r2SCAN with spin-orbit coupling gives cubic CsRb₂Rh (Fm3̄m) a spin splitting at the valence edge in r2SCAN of 0.000 meV, a Rashba coefficient of the valence edge in r2SCAN of 0.00 eV Å, a spin splitting at the conduction edge in r2SCAN of 0.000 meV, a Rashba coefficient of the conduction edge in r2SCAN of 0.00 eV Å and a valley splitting of the valence edge in r2SCAN of 0.000 meV.
r2SCAN with spin-orbit coupling gives triclinic YHf₂SbO₈ (P1) a spin splitting at the valence edge in r2SCAN of 6 meV, a Rashba coefficient of the valence edge in r2SCAN of 0.04 eV Å, a spin splitting at the conduction edge in r2SCAN of 1 meV, a Rashba coefficient of the conduction edge in r2SCAN of 0.06 eV Å and a share of the conduction edge's spins on one axis in r2SCAN of 73 %.
r2SCAN with spin-orbit coupling gives monoclinic Ra₂PbPoO₆ (C2/m) a spin splitting at the valence edge in r2SCAN of 0.000 meV, a Rashba coefficient of the valence edge in r2SCAN of 0.00 eV Å, a spin splitting at the conduction edge in r2SCAN of 0.000 meV, a Rashba coefficient of the conduction edge in r2SCAN of 0.00 eV Å and a valley splitting of the valence edge in r2SCAN of 0.000 meV.
r2SCAN with spin-orbit coupling gives tetragonal Cs₂LiYBi₂ (P4̄m2) a spin splitting at the valence edge in r2SCAN of 355 meV, a spin splitting at the conduction edge in r2SCAN of 2 meV, a Rashba coefficient of the conduction edge in r2SCAN of 0.16 eV Å, a share of the conduction edge's spins on one axis in r2SCAN of 50 % and an overall share of the conduction edge's spins on one axis in r2SCAN of 50 %.
r2SCAN with spin-orbit coupling gives orthorhombic Cs₃TlPb₄ (Cmcm) a spin splitting at the valence edge in r2SCAN of 0.000 meV, a Rashba coefficient of the valence edge in r2SCAN of 0.00 eV Å, a spin splitting at the conduction edge in r2SCAN of 0.000 meV, a Rashba coefficient of the conduction edge in r2SCAN of 0.00 eV Å and a valley splitting of the valence edge in r2SCAN of 0.000 meV.
r2SCAN with spin-orbit coupling predicts that cubic Tl₃TaS₄ (I4̄3m) has a spin splitting at the valence edge in r2SCAN of 5 meV, a Rashba coefficient of the valence edge in r2SCAN of 0.20 eV Å, a share of the valence edge's spins on one axis in r2SCAN of 100 %, a split-off energy of the conduction edge in r2SCAN of 0.627 eV and a spin splitting at the conduction edge in r2SCAN of 0.000 meV.
r2SCAN with spin-orbit coupling gives CsCdSbTe2S (Cmc21) a spin splitting at the valence edge in r2SCAN of 34 meV, a spin splitting at the conduction edge in r2SCAN of 7 meV, a Rashba coefficient of the conduction edge in r2SCAN of 0.16 eV Å, a share of the conduction edge's spins on one axis in r2SCAN of 97 % and an overall share of the conduction edge's spins on one axis in r2SCAN of 96 %.
r2SCAN with spin-orbit coupling gives Cs2SnI6 (Fm-3m) a spin splitting at the valence edge in r2SCAN of 0.000 meV, a Rashba coefficient of the valence edge in r2SCAN of 0.00 eV Å, a spin splitting at the conduction edge in r2SCAN of 0.000 meV, a Rashba coefficient of the conduction edge in r2SCAN of 0.00 eV Å and a valley splitting of the valence edge in r2SCAN of 0.000 meV.